First-principles data

DFT-r2SCAN predicts that TiTa2V2B6 (space group Cmmm) has a colour CIELAB (L*) of 76, a colour CIELAB (a*) of 2, a colour CIELAB (b*) of 3 and a colour CIELAB (C*) of 3.
DFT-r2SCAN predicts that orthorhombic Co-Zn-In compound Co2ZnIn (space group Pmmm) has a mean Bader basin volume (Co) of 13.3 Å³, a mean Bader basin volume (Zn) of 12.7 Å³ and a mean Bader basin volume (In) of 17.1 Å³.
DFT-r2SCAN predicts that hexagonal Gd-Mg-In-Ga compound Gd3Mg3InGa2 (space group P-62m) has a volume of 24 Å³/atom.
DFT-r2SCAN gives orthorhombic Nb-Ir compound Nb5Ir (space group Cmmm) a permittivity at 633 nm (ε1) of -4.9 and a permittivity at 633 nm (ε2) of 36.
DFT-r2SCAN predicts that MoCrIr2 (space group I4/mmm) has a calculated band gap of 0.0 eV.
r2SCAN+rVV10 predicts that tetragonal La-Pd-Bi compound La4Pd3Bi8 (space group P-4m2) has an electrons per atom (filled shells, La 5d) of 2.1, an electrons per atom (filled shells, La 4f) of 0.2, a band centre from the Fermi level (filled shells, La 4f) of -1.47 eV, an electrons per atom (filled shells, Pd 4d) of 9.3, a band centre from the Fermi level (filled shells, Pd 4d) of -3.04 eV and an electrons per atom (filled shells, Bi 6s) of 1.7.
r2SCAN+U shifted to the HSE06 gap predicts that orthorhombic cobalt chromium oxide (CoCrO4) (space group Pnma) has a calculated onset above band gap of 0.12 eV, an onset of direct absorption at 10 per μm of 2.94 eV, a direct absorption at 589 nm of 0.00 per μm and an efficiency of an ideal solar cell 0.5 μm thick by direct absorption of 11.0 %.
DFT-r2SCAN gives TiMnRu2 (space group P4/mmm) a nearest neighbours (Mn–Ru) of 2.62 Å and a nearest neighbours (Ti–Ru) of 2.62 Å.
DFT-r2SCAN gives trigonal Sc-Mg-Cu compound Sc2MgCu3 (space group P-3m1) an electrons per atom (filled shells, Sc 3d) of 2.1, a band centre from the Fermi level (filled shells, Sc 3d) of -1.91 eV, an electrons per atom (filled shells, Cu 3d) of 9.7 and a band centre from the Fermi level (filled shells, Cu 3d) of -3.30 eV.
r2SCAN+rVV10 gives tetragonal neodymium gold antimonide (NdAuSb2) (space group P4/nmm) a nearest neighbours (Au–Sb) of 2.84 Å, a nearest neighbours (Sb–Sb) of 3.10 Å and a nearest neighbours (Nd–Sb) of 3.22 Å.
DFT-r2SCAN gives tetragonal Ni-Ir-Ga compound Ni2IrGa3 (space group P4/mmm) a volume of 13 Å³/atom.
DFT-r2SCAN predicts that Cu2Ge2AsP3 (space group C2) has a mean interband ε2 from 800 to 2500 nm of 15.
DFT-r2SCAN predicts that orthorhombic Ba4BiO8Sb (space group Cmmm) has a quadrupole coupling size (Sb) of 9.62 MHz and a highest NQR line (Sb) of 2.73 MHz.
DFT-r2SCAN gives ScPd4Cu (space group Cmmm) a plasma frequency of 4.46 eV, a rms Fermi velocity of 6.11 ×10⁵ m/s, a resistivity times mean free path of 17.0 ×10⁻¹⁶ Ω m², a lowest plasma frequency of 4.12 eV, a highest plasma frequency of 4.62 eV and a resistivity times mean free path along best axis of 15.5 ×10⁻¹⁶ Ω m².
DFT-r2SCAN predicts that monoclinic strontium gallium oxide (SrGa4O7) (space group C2/c) has an electron density of states mass of 0.37 m_e, an effective density of conduction states at 300 K of 5.7e+18 per cm³, a distance to the next conduction band of 2.64 eV, a hole mass of 2.9 m_e, a hole density of states mass of 6.9 m_e and an effective density of valence states at 300 K of 4.5e+20 per cm³.
DFT-r2SCAN predicts that colusite Cu13Ge3MoS16 has a mean Bader charge (Cu) of 0.56 e, a mean Bader charge (Ge) of 1.35 e, a mean Bader charge (Mo) of 1.30 e and a mean Bader charge (S) of -0.79 e.
DFT-r2SCAN gives hexagonal Sc-Pt compound Sc4Pt5 (space group P63/mcm) a volume of 18 Å³/atom.
DFT-r2SCAN predicts that orthorhombic F2O2PRb (space group Pnma) has a mean Bader charge (Rb) of 0.92 e, a mean Bader charge (P) of 3.87 e, a mean Bader charge (O) of -1.55 e and a mean Bader charge (F) of -0.85 e.
r2SCAN+rVV10 gives monoclinic cadmium bismuth antimonide (CdBiSb) (space group C2/m) an electrons per atom (filled shells, Cd 4d) of 10, a band centre from the Fermi level (filled shells, Cd 4d) of -9.15 eV, an electrons per atom (filled shells, Bi 6s) of 1.9, a band centre from the Fermi level (filled shells, Bi 6s) of -11.08 eV, an electrons per atom (filled shells, Bi 6p) of 3.3 and a band centre from the Fermi level (filled shells, Bi 6p) of -3.02 eV.
DFT-r2SCAN gives monoclinic Pd8SbTe2 (space group C2/m) a colour CIELAB (L*) of 77, a colour CIELAB (a*) of 2, a colour CIELAB (b*) of 6 and a colour CIELAB (C*) of 6.
r2SCAN+U predicts that CoCrV4O12 (space group P1) has a bulk modulus of 72 GPa.
DFT-r2SCAN gives trigonal Mg-Pd-In-Sn compound MgPdInSn (space group P3m1) an absorption of a small sphere in water (400 to 700 nm) of 14 μm²/μm³ and an absorption of a small sphere in water (700 to 1350 nm) of 4.9 μm²/μm³.
r2SCAN+U predicts that trigonal AsBaCrO6 (space group P312) has a field gradient Vzz (Ba) of -9.24 ×10²¹ V/m², a field gradient's asymmetry (Ba) of 0.00, a quadrupole coupling size (Ba) of 52.8 MHz, a highest NQR line (Ba) of 26.4 MHz, a field gradient Vzz (Cr) of -11.3 ×10²¹ V/m² and a field gradient's asymmetry (Cr) of 0.02.
r2SCAN+rVV10 predicts that triclinic C3H4ON2S (space group P-1) has a mean electron effective mass of 1.50 m_e.